Computed values

| crystal | system | method | remark | Ir 4f7/2 core-level binding energy (CLBE, Fermi-level reference, aligned to one measured peak) [eV] | binding energy offset of the iridium 4f7/2 photoemission peak from the substrate's own peak [eV] |
|---|---|---|---|---|---|
| bare Ir(111) | surface Ir atom (bonded to 9 Ir, and to Cl and Ti of the adsorbate; 0.1 Å above the adsorbate-free surface's top heavy atom) beside intact adsorbed TiCl4, coverage 0.98 per nm² | PBEsol ΔSCF on r²SCAN+rVV10 geometries | its lab check passed, but had no case like this | 60.57 | -0.24 |